Simulation summary

* orthorhombic caesium lead bromide (CsPbBr3) [Amm2]: PBEsol longest distance from Br to its first shell of neighbours 2.977 Å